Calculations on a Heusler MgNi2In(331) slab (#225) (ISPIN = 1) with DFT (r2SCAN) yield a surface energy of 1.40 J/m^2.